[r2SCAN ΔSCF on r2SCAN+rVV10 geometries] clean rutile TiO2(110) surface, surface Ti atom (bonded to 5 O, and to N of the adsorbate; 0.9 Å below the adsorbate-free surface's top heavy atom) beside reacted Hf(NMe2)4 (split into C6H18HfN3 (on O and Ti) and C2H6N (on Ti)), surface concentration Γ = 0.87 nm⁻² (remark: its lab check passed, but had no case like this; other products may be lower; less sure for a transition metal in a compound): initial-state part of the Ti 2p3/2 shift (relative to the substrate's own line) = -0.43 eV